{"formula": "orthorhombic Ca5Ge2Te2", "sg": "Cmce", "xc": "r²SCAN+rVV10", "field gradient Vzz (Ge) [×10²¹ V/m²]": 14.8, "field gradient's asymmetry (Ge)": 0.01, "quadrupole coupling size (Ge) [MHz]": 70.3, "highest NQR line (Ge) [MHz]": 11.7, "field gradient Vzz (Te) [×10²¹ V/m²]": 4.70, "field gradient's asymmetry (Te)": 0.96}